Calculations on Sc3RhGa2 (110) (space group P4/mmm) (9.3 Å film) with optB88-vdW yield a work function of 3.63 eV. With HSEsol, we obtain for the (111) surface of UIr3 (space group Pm-3m) (11.6 Å film) a work function of 4.35 eV.